Formula	System	Method	Remark	Result
one Cr atom on free-standing monolayer h-BN with a single N vacancy	at the transition state for passing through	r2SCAN+rVV10	-	vertical displacement from the sheet midplane, upward positive -0.53 Å; net atomic charge of Cr from Bader analysis 0.99 e; atomic moment of chromium by Hirshfeld analysis 2.43 μB; M_tot 3 μB; nearest-neighbor Cr–N distance 1.88 Å; nearest-neighbor Cr–B distance 1.95 Å
gas-phase negative ion formation via e⁻ + NiBr(NH2) → Ni(NH2) + Br⁻	-	r2SCAN-D4//ωB97X-D3(BJ)	not checked against measurements	thermodynamic energy threshold E_thr at 0 K 0.57 eV